{"formula": "tetragonal thallium monofluoride (TlF)", "sg": "P4/nmm, No. 129", "xc": "HSE12s", "computed VBM–CBM gap [eV]": 3.57}
{"formula": "orthorhombic HfZr3O8", "sg": "C222, No. 21", "xc": "ωB97X", "computed VBM–CBM gap [eV]": 10.81}
{"formula": "In3B2P2As3", "sg": "R3m", "xc": "MN15-L", "computed VBM–CBM gap [eV]": 0.00}
{"formula": "orthorhombic YGe3", "sg": "Cmcm, No. 63", "case": "+2% uniaxial strain along [010], other dimensions held", "xc": "HSE06", "computed VBM–CBM gap [eV]": 0.00}